* YSc4N5(110) slab (I4/m), 5.1 Å film: PBE ionization energy 3.9 eV
* ordered Ga0.5Al0.5P0.5Sb0.5(11-20) slab (P3m1), 6.1 Å film: PBEsol ionization energy 5.1 eV